Within SevenNet-l3i5 (machine-learned potential), Ca2PF (Pmmn) is found to have a V/N of 22.0 Å³/atom.
The (100) surface of BaY2NiO5 (Immm) (7.5 Å film) was studied in HISS (remark: not the ground state), where its electron affinity χ equals 1.29 eV.
The neutral V(Sn) defect (8-fold site) in Sn2Au3Sr (P-1, No. 2) (24-atom cell) was studied in DFT (PBEsol), where its density of states within about 0.4 eV of the Fermi energy equals 0.360 states/eV per atom.
Within DFT (PBEsol), PdV4S8 (I-4m2, No. 119) is found to have a density of states within about 0.4 eV of the Fermi energy of 0.880 states/eV per atom.